Computed values

compound  space group  system  theory  remark  result
thermal ALD of ZrAl3 on Al-terminated D023-ZrAl3(110) from ZrCpCl3, then AlH3(N(CH3)3)  -  doses: 10 Pa for 2 s then 100 Pa for 10 s, with 5 s purges  a mean-field microkinetic model on optB88-vdW//rev-vdW-DF2 (worse than guessing on published processes)  this model missed its lab check; the model has no sink for the precursor's carbon, so any that stays limits growth; the cycles deposit an excess of the co-reactant's metal; the co-reactant alone keeps depositing its own metal  net Al growth per cycle (100 °C) 400 atoms/nm²; net Zr growth per cycle (100 °C) 0.00 atoms/nm²; net Al growth per cycle (300 °C) 2.2e+06 atoms/nm²; net Zr growth per cycle (300 °C) 0.00 atoms/nm²; net Al growth per cycle (400 °C) 9.2e+06 atoms/nm²; net Zr growth per cycle (400 °C) 0.0055 atoms/nm²
cubic Sc2O3  -  Pt_Sc, 24d site, 6-fold O coordination, mean distance 2.12 Å  DD-RSH-CAM  spin-orbit coupling matters here, and is left out; less sure for a partly filled d or f shell; the host's gap may be too wide  transition level above valence band (+2/+1) 1.41 eV; transition level below conduction band (+2/+1) 5.87 eV; transition level above valence band (+1/0) 3.30 eV; transition level below conduction band (+1/0) 3.97 eV; transition level above valence band (0/-1) 3.65 eV; transition level below conduction band (0/-1) 3.63 eV
amorphous LaAlO3  -  reaction La-O + H2 → La-H + H-O of one molecule with one La-O bond, at one 2.68 Å bond picked as typical, with the attacked La bonded to 6 O, and the leaving O to 1 Al and 3 La at angles of 92°, 100° and 141° to the bond  transition-state theory on r²SCAN+rVV10  not checked against measurements; a learned potential made the glass; other bonds change too; may be several orders of magnitude too high; the search is unsure in glasses with a metal; the attacked bond doesn't fully break; no tunnelling or back reaction  log10 of the rate constant in s⁻¹ (once the molecule is beside the bond, 25 °C) -6.0; log10 of the rate per bond in s⁻¹ (in equilibrium with the gas at 1 bar, 25 °C) -29.1
a bilayer of WSiGeN4 (N-Ge-N-W-N-Si-N from the bottom) on MoSi2N4 in AbBcBbA CbBaBbC stacking  -  sites lettered from the bottom, anions in capitals, strained to a common lattice  rev-vdW-DF2  not checked against measurements  valence band maximum relative to the vacuum above -4.952 eV; conduction band minimum relative to the vacuum above -3.414 eV
a Si dangling bond (backed by two O and one Si) with P in place of the Si near the interface of SiO2 on Si(111)  -  1.4 Å into the amorphous SiO2 from interface 1  DFT-HSE06  one site in one model  net spin moment (charge state -1) 1 μB; length of the P atom's shortest bond, to O (charge state -1) 1.686 Å; intrinsic atomic orbital (IAO) charge of the P atom (charge state -1) 0.45 e; largest Hirshfeld spin of one atom, on P (charge state -1) 0.69 μB
diffusion of the pair of substitutional Al and a vacancy on Ti sites along the Σ5 (210)[001] symmetric tilt grain boundary in rock-salt TiN  -  -  DFT-PBEsol  not checked against measurements  migration barrier (along [001]) 3.61 eV; migration barrier (along [1-20]) 3.66 eV; migration barrier in the easiest direction minus the bulk's -0.33 eV; migration barrier in the easiest direction minus the bulk's, plus the segregation energy -0.91 eV
interstitial H near the interfaces of the Si(110)/SiO2/HfO2 stack  -  3.4 Å into the Si from interface 1, the upper (110) face of Si against SiO2, bonded to 2 Si at charge +1, bonded to 1 Si at charge -1, Fermi level at the VBM of Si, against H2 molecules  DFT-HSE06  one site in one model; not checked against measurements  formation energy (charge +1) 0.76 eV; formation energy (charge 0) 1.65 eV
Ni3Si  Pm-3m  interstitial P, most stable site, P next to 6 Ni and 2 Si  DFT-r2SCAN  -  vibrational energy ħω of P in the fixed host (lowest of three modes) 42 meV; vibrational energy ħω of P in the fixed host (middle of three modes) 49 meV; vibrational energy ħω of P in the fixed host (highest of three modes) 63 meV